First-principles data

compound & space group & case & method & remark & result \\
\hline
Cs2CeI6 & P-3m1 & - & DD-r²SCANH & - & calculated band gap 2.38 eV \\
SrPt3P & C2/m & La replacing Sr, substitution level 1/6 & r²SCAN & doubtful: the cells may differ in a second way, such as a distortion that only some of them made, so their differences needn't come from the stated change & density of states within about 0.4 eV of the Fermi level 0.365 states/eV per atom \\
Ga4BNP4 & Cm & - & HSE & - & calculated band gap 1.19 eV \\
In5Ga2Te5Se2 & P1 & neutral Se-site vacancy (next to 6 In), 42-atom supercell & LDA & - & density of states within about 0.4 eV of the Fermi level 0.377 states/eV per atom \\
MnCoPt2Ni2 & P2/m & - & GGA-PBEsol & - & bulk modulus 206 GPa \\
Y2AuIn8 & Cmmm & Zr replacing Y, substitution level 1/6 & r²SCAN & - & density of states within about 0.4 eV of the Fermi level 0.411 states/eV per atom \\
Pd3AuBi2Sb6(0001) slab & R-3 & 11.1 Å thick film & r²SCAN & - & work function 4.25 eV \\
tetragonal KBH4(100) slab & - & 7.0 Å thick film & GGA-PBEsol & - & ionization potential 6.28 eV \\
Ag8Zn2Ga & - & (001) film, about 12 Å thick (on the ordered crystal's own axes), with Li for the outermost Ag & GGA-PBEsol & - & mean distance to the nearest neighbour 2.696 Å; height between the outermost atoms 11.61 Å; distance from a replaced site to the nearest atom of the rest of the film 2.741 Å \\
ScMoC2 & - & (11-20) film, about 8 Å thick (on the ordered crystal's own axes) & TM & - & density of states within about 0.2 eV of the Fermi level 0.573 states/eV per atom \\
LaAu4AgGa2(11-20) slab & R-3m & 8.9 Å thick film & HSEsol & - & work function 4.25 eV \\
Nb3WS8 & R-3m & - & GFN1-xTB (tight binding) & - & density of states within about 0.4 eV of the Fermi level 0.871 states/eV per atom \\